First-principles data

We ran DFT (r2SCAN) on Hf1 Mg2 N6 Ta3 (space group P63/mcm) and found that its D_calc is 11.29 g/cc, its formation energy with respect to competing phases is -19 meV per atom, its energy of cohesion is 6.71 eV atom⁻¹ and its N(E_F) is 0.19 per eV per atom.

When Mg4 Ni1 (space group I4/m) is calculated with DFT (r2SCAN), the D_calc is 2.79 g/cc, the formation energy with respect to competing phases is 21 meV per atom, the energy of cohesion is 2.35 eV atom⁻¹ and the N(E_F) is 0.33 per eV per atom.

We ran r²SCANh on RuGe53 (space group F-43m) and found that its D_calc is 5.39 g/cc and its formation energy with respect to competing phases is 40 meV per atom.

When Li1 S3 Sr1 Y1 (space group C2/m) is calculated with DFT (r2SCAN), the D_calc is 3.43 g/cc, the formation energy with respect to competing phases is 1 meV per atom and the energy of cohesion is 4.96 eV atom⁻¹.

We ran r²SCAN+rVV10 on F6 Pb1 U1 (space group Fm-3m) and found that its D_calc is 4.69 g/cc, its formation energy with respect to competing phases is 146 meV per atom and its energy of cohesion is 5.17 eV atom⁻¹.

When Al3 Hf2 Zn1 (space group R-3m) is calculated with DFT (r2SCAN), the D_calc is 8.33 g/cc, the formation energy with respect to competing phases is -27 meV per atom, the energy of cohesion is 4.69 eV atom⁻¹ and the N(E_F) is 0.33 per eV per atom.

When C2 Ta3 (space group Immm) is calculated with DFT (r2SCAN), the D_calc is 14.64 g/cc, the formation energy with respect to competing phases is 54 meV per atom, the energy of cohesion is 8.48 eV atom⁻¹ and the N(E_F) is 0.34 per eV per atom.

We ran PBE0 on ordered Hg0.125Zn0.875HfF6 (space group R-3) and found that its D_calc is 4.79 g/cc and its formation energy with respect to competing phases is 5 meV per atom.

When C8 Nb15 Sn1 (space group Cm) is calculated with DFT (r2SCAN), the D_calc is 7.82 g/cc, the formation energy with respect to competing phases is 111 meV per atom, the energy of cohesion is 7.17 eV atom⁻¹ and the N(E_F) is 0.33 per eV per atom.

We ran DFT (r2SCAN) on Sc4Ga2O (space group I4/mmm) and found that its D_calc is 4.31 g/cc, its formation energy with respect to competing phases is 41 meV per atom, its energy of cohesion is 4.86 eV atom⁻¹ and its N(E_F) is 0.21 per eV per atom.

We ran DFT (r2SCAN) on As1 C36 Ga12 N11 Si36 (space group Cm) and found that its D_calc is 4.06 g/cc, its formation energy with respect to competing phases is 91 meV per atom and its energy of cohesion is 5.88 eV atom⁻¹.

When Ag2 Ba1 Ge2 (space group I4/mmm) is calculated with DFT (r2SCAN), the D_calc is 7.17 g/cc, the formation energy with respect to competing phases is 17 meV per atom and the N(E_F) is 0.35 per eV per atom.

We ran r²SCAN+rVV10 on S3 V1 (space group P21/m) and found that its D_calc is 3.43 g/cc, its formation energy with respect to competing phases is 23 meV per atom and its energy of cohesion is 4.33 eV atom⁻¹.

When Ba3Zr2O7 (space group I4/mmm) is calculated with r²SCAN+rVV10, the D_calc is 6.14 g/cc, the formation energy with respect to competing phases is -1 meV per atom and the energy of cohesion is 6.76 eV atom⁻¹.

When Au7 Ba4 F32 Ga1 (space group P1) is calculated with DFT (r2SCAN), the D_calc is 6.10 g/cc, the formation energy with respect to competing phases is 24 meV per atom and the energy of cohesion is 3.66 eV atom⁻¹.

When As7 In32 P24 Ru1 (space group P1) is calculated with HSEsol, the D_calc is 5.15 g/cc and the formation energy with respect to competing phases is 76 meV per atom.

When Cr1 Ni1 Te2 (space group P21/c) is calculated with r²SCAN+rVV10, the D_calc is 6.85 g/cc, the formation energy with respect to competing phases is 74 meV per atom, the energy of cohesion is 3.68 eV atom⁻¹ and the N(E_F) is 0.28 per eV per atom.

We ran DFT (r2SCAN) on Re1 Tc2 Ti3 (space group P4/mmm) and found that its D_calc is 9.81 g/cc, its formation energy with respect to competing phases is 15 meV per atom, its energy of cohesion is 6.18 eV atom⁻¹ and its N(E_F) is 0.75 per eV per atom.

We ran DFT (r2SCAN) on C1 Pb1 Sc3 (space group Pm-3m) and found that its D_calc is 6.26 g/cc, its formation energy with respect to competing phases is -50 meV per atom, its energy of cohesion is 5.32 eV atom⁻¹ and its N(E_F) is 0.51 per eV per atom.

We ran r²SCAN+rVV10 on Ca7Bi3O2 (space group Cmmm) and found that its D_calc is 5.30 g/cc, its formation energy with respect to competing phases is 114 meV per atom, its energy of cohesion is 4.10 eV atom⁻¹ and its N(E_F) is 0.32 per eV per atom.

When C2 Nb2 V1 (space group C2/c) is calculated with DFT (r2SCAN), the D_calc is 7.04 g/cc, the formation energy with respect to competing phases is 59 meV per atom, the energy of cohesion is 7.14 eV atom⁻¹ and the N(E_F) is 0.52 per eV per atom.

We ran r²SCAN+rVV10 on Sc10In3Te3 (space group P-62m) and found that its D_calc is 5.34 g/cc, its formation energy with respect to competing phases is 29 meV per atom, its energy of cohesion is 4.36 eV atom⁻¹ and its N(E_F) is 0.49 per eV per atom.

We ran DFT (r2SCAN) on NdVO3 (space group Pnma) and found that its D_calc is 6.83 g/cc and its formation energy with respect to competing phases is -93 meV per atom. Experimentally, it has a density of 6.868 g/cm³ (perovskite, from unit-cell volume).

We ran r²SCAN+rVV10 on Bi6 Ca5 In2 (space group Pbam) and found that its D_calc is 6.82 g/cc, its formation energy with respect to competing phases is -17 meV per atom, its energy of cohesion is 3.22 eV atom⁻¹ and its N(E_F) is 0.17 per eV per atom.